{"compound": "β-MgMoO₄", "space_group": "C2/m", "system": "tin-on-molybdenum substitution (site 2 of 2), substituted fraction x = 1/4", "method": "r2SCAN meta-GGA", "total magnetization of the cell [μB]": 2, "maximum spin magnetic moment on a single atom [μB]": 0.678}
{"compound": "Hf₅TaRu₆", "space_group": "Immm", "method": "r2SCAN meta-GGA", "mean density of states in a window of roughly ±0.4 eV centred on EF [states/eV per atom]": 0.437}
{"compound": "PtNi6", "space_group": "R-3m", "system": "(11-20) surface, 3.8 Å film", "method": "DFT (PBEsol)", "average nearest-neighbor distance [Å]": 2.341, "slab thickness between the outermost nuclei [Å]": 2.773, "closest atom–atom distance [Å]": 2.232}
{"compound": "Ba₂Mg₆In", "space_group": "C2/m", "system": "lanthanum-on-barium substitution, substituted fraction x = 1/8", "method": "r²SCAN+SOC", "mean density of states in a window of roughly ±0.4 eV centred on EF [states/eV per atom]": 0.583}
{"compound": "HfNi₂ZnAl₄", "space_group": "I4/mmm", "system": "tantalum-on-hafnium substitution, substituted fraction x = 1/4", "method": "GAM", "mean density of states in a window of roughly ±0.4 eV centred on EF [states/eV per atom]": 0.358}
{"compound": "Zr₄CN₃", "space_group": "P1̄", "system": "neutral carbon-on-nitrogen antisite defect (site 3 of 3), 32-atom supercell, referenced to the pure elements", "method": "DFT (PBEsol)", "defect formation enthalpy ΔHf [eV]": 1.76}
{"compound": "Cr₄AgZnTe₄Se₄", "space_group": "Imm2", "method": "r²SCAN+rVV10", "mean density of states in a window of roughly ±0.4 eV centred on EF [states/eV per atom]": 0.254, "DOS spin polarization near EF [%]": 35.00, "maximum spin magnetic moment on a single atom [μB]": 3.141}
{"compound": "NbIr₈", "space_group": "I4/mmm", "system": "(110) facet, 17.4 Å thick", "method": "DFT-LDA", "mean density of states in a window of roughly ±0.2 eV centred on EF [states/eV per atom]": 1.026}